Ir2NiSc3 (space group P4/mmm, #123), (101) surface plane, 6.0 Å film by PET-OMat-S (machine-learned potential) → surface energy per unit area 1.74 J m-2
BaCuPdSi (space group R3m, #160), (11-20) surface plane, 6.3 Å film by PBEsol → surface energy per unit area 0.98 J m-2
Mg2RhNiSb2 (space group Ibam), (010) surface, 12.4 Å film by r2SCAN → surface energy per unit area 0.65 J m-2
perovskite GaLuO3 (space group Pnma, #62), (100) surface plane, 11.0 Å film by MACE-MPA-0 (machine-learned potential) → surface energy per unit area 1.26 J m-2
La2PtAl6Si4 (space group R-3m), (10-11) surface, 10.8 Å film by mBEEF (remark: doubtful: it includes the strain energy of another functional's geometry) → surface energy per unit area 1.16 J m-2
L21 CeCu2In, (110) surface plane, 7.0 Å film by r2SCAN (remark: doubtful: it includes the strain energy of another functional's geometry) → surface energy per unit area 1.22 J m-2
Cu2Ta (space group P6/mmm, #191), (11-20) surface plane, 6.3 Å film by r2SCAN+SOC → surface energy per unit area 2.41 J m-2
InNiY (space group P-62m, #189), (10-10) surface plane, 6.4 Å film by PBEsol → surface energy per unit area 1.55 J m-2